Calculated properties

amorphous phase of InGaZnO4, reaction Ga-O + HCl → Ga-Cl + H-O of one molecule with one Ga-O bond, one scissile bond of 1.91 Å chosen for a low-energy transition state and product, 5 O around the attacked Ga, 3 Ga around the leaving O at 125° and 131° to the scissile bond / PBE0-D3(BJ) on r²SCAN+rVV10 geometries (remark: a learned potential made the glass) / computed HOMO–LUMO gap at Γ of the initial molecule-free cell: 3.42 eV
gaseous BMe3(PMe3), name: trimethyl(trimethylphosphine)boron / ωB97M-V without VV10//ωB97X-D3(BJ) / permanent dipole moment (PDM): 4.94 D
lone cadmium adatom on suspended monolayer 1H-MoSe2 with one Mo and three of its coordinating Se atoms missing, cut from the upper surface, adsorbed from below / r²SCAN+rVV10 / atoms-in-molecules (AIM) charge on Cd: 0.44 e / Hirshfeld spin population of Cd, N↑ − N↓: 0.00 μ_B / total magnetisation: 0.0 μ_B / shortest cadmium–selenium distance: 2.67 Å / shortest cadmium–molybdenum distance: 2.83 Å
rutile GeO2 (space group P42/mnm), Sb on Ge's site next to a vacancy of O, in its lowest form at each charge / r²SCAN (remark: the pair may not be bound; not checked against measurements) / (3+/+) thermodynamic transition level above the valence band edge: 0.30 eV / pressure coefficient of ε(+3/+1) − E_V: -11 meV/GPa / linear pressure coefficient of E_CBM − ε(+3/+1): 62 meV/GPa
monoclinic hafnium dioxide (space group #14), W_{Hf}–v_{Hf}, spin magnetic moments of 1 and 0 μB in charge states -1 and -2, respectively / HSE (remark: one charge is never the lowest (negative U); the host also self-traps holes; such energies were too low in their lab check) / vertical photoionization energy for hole emission from charge state -1: 3.07 eV
zinc-blende AlAs (space group F-43m), interstitial H, net spin 0 μB at charge +1 and 1 μB at charge 0 / HISS + one-dimensional multiphonon theory with HSE06 coupling (remark: one charge is never the lowest (negative U); one vibration describes it poorly; from an extrapolated curve; such values missed their lab check badly, and real capture can be far faster) / direct NMP electron capture cross section, 300 K, charge state +1: 9e-15 cm²
magnesia, magnesium-site vanadium, charge state +1, 2 unpaired electrons, free-carrier scattering neglected, defect concentration 1 × 10²⁰ cm⁻³ / PBEsol (partly with r²SCAN force constants) + T-matrix and Boltzmann transport (remark: the same calculation in r2SCAN missed its lab check on dopants that give free carriers; the defect's scattering is probably a little low; leaves out scattering by the defect's spin or reorientation; sensitive to a small gap between the defect's levels) / average phonon-defect scattering rate at 2 THz due to force-constant changes only: 0.054 ns⁻¹ / average phonon-defect scattering rate at 3 THz due to force-constant changes only: 0.23 ns⁻¹ / average phonon-defect scattering rate at 4 THz due to force-constant changes only: 0.60 ns⁻¹ / average phonon-defect scattering rate at 6 THz due to force-constant changes only: 4.0 ns⁻¹ / average phonon-defect scattering rate at 8 THz due to force-constant changes only: 28 ns⁻¹ / average phonon-defect scattering rate at 12 THz due to force-constant changes only: 92 ns⁻¹
the aqueous cleavage of the Ge-O bond of Ge(OH)3-OSiH3 (a cluster model of SiGe's oxide) by acid hydrolysis with H3O⁺, 2 further explicit waters, etchant at 1 mol/L, associative path / LC-ωPBE-D3(BJ)/SMD//B3LYP-D4 (remark: this method missed its lab check; probably too high, as the hydronium must stay beside the bond) / G(reactant complex) − G(separated reactants) at 25 °C: 26.8 kJ mol⁻¹ / free energy of intermediate 1 (adduct) at 25 °C with respect to the separated reactants: 45.8 kJ mol⁻¹ / free energy of the hydrogen-transfer transition state TS2 with respect to the isolated reactants at 25 °C: 61.6 kJ mol⁻¹ / Gibbs free energy change from the separated reactants to the second intermediate, an adduct, at 25 °C: 48.3 kJ mol⁻¹ / ΔG‡ for Ge-O cleavage with H transfer via TS3 measured from the separated reactants at 25 °C: 54.8 kJ mol⁻¹ / ΔG(separated reactants → product complex) at 25 °C: 42.2 kJ mol⁻¹
Ga2O3 (amorphous), O atom (bonded to 3 Ga; 3.33 Å from the defect) at an O vacancy with one H 2.3 Å away (charge -1; as H on metal; the missing O was bonded to 3 Ga; the metals nearest to the vacant site are Ga at 1.0 Å, Ga at 1.7 Å, Ga at 3.0 Å, Ga at 3.5 Å and Ga at 3.6 Å) / HSE06 on r²SCAN geometries (remark: such values missed their lab check; a learned potential made the glass; metals trap two of the electrons; includes a lasting rearrangement of the glass) / ¹⁷O QCC (C_Q): 7.13 MHz
amorphous In-Zn oxide (In:Zn = 1:1), O atom (of those within 4 Å) whose 1s level changes most at an O vacancy (charge 0) / r²SCAN with a full core hole (remark: such values missed their lab check; a learned potential made the glass; some sites may ionize in a larger cell; some sites aren't minima in HSE06; some sites include a lasting rearrangement of the glass) / O K-edge onset (σ = 0.25 Mb, 1 eV broadening, calibrated to expt. ZnO peak, avg. of 25 sites): 531.47 eV / min E_onset of the O K edge (25 sites, σ_abs = 0.25 Mb, broadening 1 eV, aligned to exp. ZnO peak): 530.77 eV / maximum O K-edge absorption onset over 25 sites (cross-section threshold 0.25 Mb, 1 eV broadening, calibrated to the measured ZnO peak): 532.33 eV / 1σ width of the distribution of O K-edge absorption onset energies over 25 sites: 0.38 eV / average O K-edge NEXAFS onset energy (10 sites each bonded to 2 In and 2 Zn, 0.25 Mb cross-section criterion, 1 eV broadening, aligned using the experimental ZnO peak): 531.38 eV / average O K-edge NEXAFS onset energy (3 sites each bonded to 3 In and 1 Zn, 0.25 Mb cross-section criterion, 1 eV broadening, aligned using the experimental ZnO peak): 531.67 eV
Cu2O (space group Pn-3m), interstitial H, net spin 1 μB at charge 0 and 0 μB at charge -1, in a metastable form at charge -1 / DD-r²SCAN / offset ΔQ of the potential energy curve minima for charge states 0 and -1: 1.96 amu^½ Å / largest shift in atomic position between the relaxed 0 and -1 charge states: 0.08 Å
Ru migration in bulk fcc Cu / GGA-PBEsol (remark: the same calculation in r2SCAN missed its lab check) / migration energy of the Ru–vacancy pair on Cu sites: 1.33 eV
hydroxylated (-111) surface of monoclinic ZrO2 with 4.5 bridging OH groups per nm², C atom (bonded to H, 2 C and Hf; one of 2 alike) of intact adsorbed HfCp(NMe2)3, θ = 0.75 nm⁻² / HSE06 ΔSCF on r²SCAN+rVV10 geometries (remark: not checked against measurements; partly dissociated, with a bond stretched by over 18%; at best metastable, as a reacted form is lower; a bond of the surface opens) / shift in carbon 1s binding energy from that of carbon bonded to H, 2 C and Hf in gaseous cyclopentadienyltris(dimethylamido)hafnium: -1.70 eV
gaseous ClNO2, name: nitryl chloride / binary-encounter-Bethe (BEB) theory on G0W0 levels//ωB97X-D3(BJ) (remark: not checked against measurements) / energy of the electron-impact ionisation cross-section maximum: 90 eV
amorphous phase of Ta3N5, one triplet O2 molecule, most favorable site in one cell, center to nearest glass atom 1.89 Å before insertion, shortest contact after insertion 2.27 Å for O–N / r²SCAN+rVV10 (remark: not checked against measurements; a learned potential made the glass; bonds of the glass change; the search can miss sites where the gas takes an electron or reacts; for the intact gas, which may also react with the glass; the gas is partly an ion, which semilocal DFT favours; some of the gas's spin passes to the glass) / solution energy (relative to the free gas, negative if bound): 0.67 eV / vibrational zero-point contribution to the solution energy E_sol: 0.06 eV
Cl/Si(111) with one Cl atop every surface Si atom, recoil ejection of Si from the surface, out-of-plane outward kick to Si, recoil energy 14.1 eV, surface bonds 4 Si-Si, 2.83 Å below the highest atom, 1.15 nm² cell, T 0 K, one MD run / r²SCAN molecular dynamics / normal component of the Si kinetic energy after 49.03 fs: 4.58 eV / normal component of the Si kinetic energy after 57.19 fs: 4.14 eV / normal component of the Si kinetic energy after 67.77 fs: 3.25 eV / normal component of the Si kinetic energy after 80.15 fs: 2.17 eV / normal component of the Si kinetic energy after 92.57 fs: 1.54 eV / normal component of the Si kinetic energy after 110.62 fs: 0.96 eV
c-[C(CH)CHCHCHCH]* + O* → c-[C(C)CHCHCHCH]* + OH* on Rh(100) / harmonic transition-state theory on rev-vdW-DF2 (remark: this method missed its lab check on barriers) / log10 of the forward reaction rate per site in s⁻¹ at unit coverages and 200 °C: 1.9 / log10 of the forward reaction rate per site in s⁻¹ at unit coverages and 300 °C: 3.8 / log10 of the forward reaction rate per site in s⁻¹ at unit coverages and 400 °C: 5.1 / log10 of the reverse rate constant in s⁻¹ at 300 °C, per site at unit coverages: 3.2
(2×2)-O/Ir(111), 0.25 ML in fcc hollow sites, band of the bend of CH bonded to two C and Ru (mixed with the skeletal bend at CH bonded to two C and Ru; the 6th highest in wavenumber of 7 such; 11 modes per cell) at the reacting site after the step RuCp2 → C10H9Ru* + H* (RuCp2 dissociates at a C-H bond of a ring), cell area 1.0 nm² / r²SCAN+rVV10 (remark: such values missed their lab check in r2SCAN+rVV10; the product may have lower forms) / ω_harm (intensity-weighted mean): 856 1/cm / harmonic frequency ω of the deuterated analog (D for H): 690 1/cm
free-standing (100) nanosheet of β-Ga2O3 (C2/m) containing 6 layers of cations, indexed on a 12.2 × 3.0 × 5.8 Å cell, 2×1 cell, bare, doped with 1 Mg for Ga and 1 interstitial H per 35 Å² cell, dopants in the outermost cation layer / LDA on r²SCAN+rVV10 geometries (remark: the same calculation in r2SCAN+rVV10 missed its lab check) / E_seg, energy with the dopant at the segregated site minus that with it at the film center: -0.406 eV per Mg
reaction Sc(MeCp)3* → Sc(cyclo[C(CH2)CHCHCHCH])(MeCp)2* + H* on Al/Sc-terminated Al3Sc(111) precovered with 10.3 Sc per nm², surface cell area 2.03 nm² / RPBE//rev-vdW-DF2 (remark: the surface itself rearranges; only an estimate, as no saddle converged; a reactant or product has no intact minimum) / transition-state energy relative to the gas-phase reactant: -0.22 eV
clean α-Al2O3(0001) surface, etch step PF3(g) → F (on 1 Al) + PF2 (on 1 Al and 1 O), with the surface's Al-O parted (PF3 breaking its P-F bond), 1.37 nm² surface cell / r²SCAN+rVV10 / fluorine–phosphorus separation in the transition state for the bond that breaks: 1.86 Å
Al0.67Sc0.33N in the flat-layer P6_3/mmc-type hexagonal structure (planarity imposed), with Mg on 4.17% and Ti on 4.17% of cation sites, 0 GPa, Al28Sc16Ti2Mg2N48 quasirandom supercell, single configuration / HSE06 on r²SCAN+rVV10 geometries (remark: not checked against measurements) / relative energy with respect to the wurtzite phase: 40.7 meV per formula unit
single-layer CuYP2Se6 with the CuInP2S6 structure, P↑, relaxed from a polar initial configuration / r²SCAN+rVV10 (remark: not checked against measurements; another form is lower than the polar one) / shortest Y–Se bond length for 6-coordinate Y: 2.84 Å / longest Y-Se distance for 6-coordinate Y: 2.93 Å / shortest Cu–Se bond length for 6-coordinate Cu: 2.38 Å / longest Cu-Se distance for 6-coordinate Cu: 3.58 Å
Ge(100)-(2×1), with one SH and one H on each dimer, and every SH on the same side of the row, band of the rock of CH3 bonded to N (mixed with the antisymmetric deformation of CH3 bonded to N; the highest in wavenumber of 3 such; 3 modes per cell) at the reacting site after the step S-H* + Hf(NMe2)4 → S-Hf(NMe2)3* + HNMe2, 1.3 nm² cell / rev-vdW-DF2 (remark: the product may have lower forms) / ω_harm (intensity-weighted mean): 1243 1/cm